Calculated properties

Compound	Symmetry	Theory	Result
ThNiP	I41md, tetragonal	BEEF-vdW	V/N 18.6 Å^3/atom
CaCrCl6	R3, rhombohedral	r2SCAN+rVV10	largest atom-resolved magnetic moment 2.07 Bohr magnetons; magnetisation μ0M 0.12 T; unsigned degree of spin polarisation at EF 100 %; energy of the lowest non-ferromagnetic order relative to the ferromagnetic state 8 meV per magnetic atom
Mn5H2F8	Pbcn	r2SCAN+U	V/N 12.3 Å^3/atom
MgBe2Al2N4	P-3m1, trigonal	PBEsol	formation energy -1.21 eV/atom